First-principles data

formula & space group & method & remark & E_f [eV per atom] \\
\hline
Ti2GeN & P63/mmc & r2SCAN+rVV10 & - & -1.36 \\
InAlZnO4 & R3m & SevenNet-0 (machine-learned potential) & - & -2.07 \\
Pb₅SSe₂Te₂ & R3m & r2SCAN+SOC & doubtful: it includes the strain energy of another functional's geometry & -0.54 \\
TaNbNi intermetallic & Cmmm & rVV10 & - & -0.10 \\
MgB₂O₄ & C2/c & hybrid DFT (HSE06) & doubtful: it includes the strain energy of another functional's geometry & -2.67 \\
titanium tungsten nitride TiWN & P31m & DFT (LDA) & doubtful: it includes the strain energy of another functional's geometry & -1.15 \\
cadmium mercury indium fluoride CdHgIn₂F₁₀ & P-1 & WC & doubtful: it includes the strain energy of another functional's geometry & -2.12 \\
GdSc₄ intermetallic & I4/mmm & DFT (PBEsol) & - & 0.04 \\
Sc₃As₂S & Immm & DFT (PBEsol) & - & -1.65 \\
Cu₂GeS₂Te & Imm2 & DFT (r2SCAN) & - & -0.31 \\
ordered Ta₀.₅Nb₁.₅Ru & Amm2 & hybrid DFT (HSE06) & - & -0.35 \\
CoCuAl intermetallic & I4mm & DFT (r2SCAN) & - & -0.14 \\
CaCuO2 & P4/mmm & DFT (PBEsol) & - & -1.85 \\
TiPtZn intermetallic & P4mm & r2SCAN+rVV10 & - & -0.65 \\
Ag₂BaSiS₄ & I222 & r2SCAN+D3(BJ) & doubtful: it includes the strain energy of another functional's geometry & -1.12 \\
MoTiS₂Te₂ & P-6m2 & r2SCAN+rVV10 & - & -0.86 \\
calcium iridium silicide CaIrSi₃ & I4mm & SevenNet-0 (machine-learned potential) & - & -0.65 \\
HfMoV₄ intermetallic & F-43m & hybrid DFT (HSE06) & - & -0.02 \\
potassium sodium thallium oxide KNaTl₂O₂ & Cm & DFT (PBEsol) & - & -0.95 \\
BaRhInSn intermetallic & R3m & DFT (PBEsol) & - & -0.48 \\
TaNbWMo intermetallic & F-43m & MS2 & - & -0.10 \\
Ba₄N₂HCl & R-3m & PET-MAD-S 1.6 (machine-learned potential) & - & -1.17 \\
PdCu4 & I4/m & hybrid DFT (HSE06) & - & -0.12 \\
calcium silver gallium silicide CaAgGa₂Si & Imm2 & hybrid DFT (HSE06) & doubtful: it includes the strain energy of another functional's geometry & -0.33 \\
SrCu3Ag2 & P6/mmm & AM05 & - & -0.03 \\
InGa2Al3N6 & P3m1 & DFT (r2SCAN) & - & -0.98 \\
V₃TaC₂N₂ & P3m1 & DFT (r2SCAN) & - & -0.72 \\
La2PtAu & R3m & DFT (PBEsol) & - & -0.86 \\
GaSbSe₄ & P-42c & DFT (r2SCAN) & doubtful: it includes the strain energy of another functional's geometry & -0.33 \\
TiW2 & I4/mmm & DFT (r2SCAN) & - & -0.03 \\
CsKLiBi & R3m & hybrid DFT (HSE06) & - & -0.43 \\
Ta4SnC2As & P-6m2 & MACE-MPA-0 (machine-learned potential) & - & -0.50 \\